First-principles data

Task: estimate the PBEsol on r2SCAN+rVV10 geometries result for an isolated slab with 6 metal-atom layers built from bulk ferroelectric Pca21 ZrO₂ in the (010) orientation (polar along c, each face carrying 2 HF per 27 Å² surface cell) (remark: not checked against measurements; sensitive to the arrangement of H).
Answer: size of the vacuum-level shift from one face to the other 0.14 eV

Task: estimate the r2SCAN on r2SCAN+rVV10 geometries result for a freestanding Hf₀.₅Zr₀.₅O₂ membrane with (-101) faces and 8 cation layers, derived from the monoclinic P21/c polymorph (cations ordered in alternating Hf and Zr planes, 1 HCl per surface, in-plane cell area 35 Å²) (remark: not checked against measurements; sensitive to the arrangement of H).
Answer: size of the vacuum-level shift from one face to the other 0.00 eV